Formula & Space group & Theory & Remark & Mixing enthalpy with respect to Cmmm Ti$_{2}$Co$_{2}$NiAl and Cmmm Nb$_{2}$Co$_{2}$NiAl [meV atom⁻¹] \\
\hline
Ti3NbCo4Ni2Al2 & Cm & vdW-DF-cx & doubtful: it includes the strain energy of another functional's geometry & 16.18 \\